Calculated properties

At the r2SCAN level, Co1 H8 Ni3 in Pm-3m (remark: the magnetic order is undecided) shows a max. atomic moment of 0.23 μ_B, a magnetisation μ<sub>0M</sub> of 0.00 T, an absolute spin polarisation at the Fermi level of 0.00 % and a lowest energy among non-FM spin configurations, referenced to FM of -1 meV per magnetic atom. At the Boltzmann equation in PET-OMat, on a structure that the potential relaxed and DFT didn't level, Mg1 Ni1 O2 in P4/mmm (temperature: 300, grain: 20) shows a MLIP-BTE fraction of phonon thermal conductivity arising from intermode tunneling at 300 K of 1.08 %, a fractional four-phonon scattering rate Γ<sub>4</sub>/Γ<sub>tot</sub> of heat-carrying phonons at 300 K from the Boltzmann transport equation (BTE) using an ML interatomic potential of 8.6 %, a Λ<sub>50</sub> at 300 K (phonon BTE, MLIP) of 190.9 nm, a lattice thermal conductivity along the a axis at 300 K from the Boltzmann transport equation with a machine learning interatomic potential of 32.72 W m⁻¹ K⁻¹, a κ<sub>L</sub> along b at 300 K (BTE, MLIP) of 32.72 W m⁻¹ K⁻¹ and a c-axis lattice thermal conductivity at 300 K from the Boltzmann transport equation with a machine-learned potential of 29.97 W m⁻¹ K⁻¹. According to r2SCAN+rVV10, Hf1 S5 Sc2 in C2/m has a total magnetic moment per atom of 0.00 μB per atom. According to r2SCAN with the gap of HSE06, with independent particles, Ge2 Hf2 Ni1 Pd1 in P-4m2 has a k (film, λ = 365 nm) of 2.41 and a film refractive index at 365 nm of 4.17. At the r2SCAN level, the Al2 Mo7 Re4 Ru1 (110) surface in P4/mmm shows an E<sub>surf</sub> of 2.84 J/m². According to r2SCAN+rVV10, Cu1 La2 S5 Sb1 in Pnma has a total magnetic moment per atom of 0.00 μB per atom. At the r2SCAN+rVV10 level, Ag1 Al1 Ga1 Na1 O4 in Pc shows a mass per unit volume of 4.73 g cm⁻³ and an E<sub>coh</sub> per atom of 4.91 eV per atom. At the r2SCAN+rVV10 level, BiTeBr in P3m1 shows a cell volume per atom of 35.1 Å³ per atom. According to HSE06, thallium bismuth disulfide (TlBiS<sub>2</sub>) in R-3m has a theoretical band gap E<sub>g</sub> of 0.93 eV. Experimentally, it has a band gap of 0.4 eV. According to r2SCAN, β-gallium oxide hydroxide has a signed distance to the hull of all other phases (positive above) of 14 meV/atom. At the r2SCAN, for the best-conducting or the mean polarisation level, Ca8MnGe in P4/nmm (wavelength: 555, thickness: 10) (remark: above a zero of ε1 at 0.15 eV that is too damped to count) shows a lowest plasmon energy (best-conducting or mean polarization) of 9.65 eV. According to r2SCANh, ordered In<sub>0.125</sub>Ga<sub>0.875</sub>N in Cm has a total magnetic moment per atom of 0.00 μB per atom.